Calculated properties

[r2SCAN+rVV10] Tl2Al4Te9 in C2/m: E_form = -0.46 eV atom⁻¹
[DFT (r2SCAN)] Cu3Zn2V2O10 in P-3m1: E_form = -1.69 eV atom⁻¹